First-principles data

We ran r2SCAN on ZrFe4Al8 (space group I4/mmm) and found that its largest atomic moment is 1.89 μB, its magnetisation is 0.40 T, its size of the spin polarisation at Fermi level is 8 % and its lead of parallel spins over the best other order is 14 meV per magnetic atom.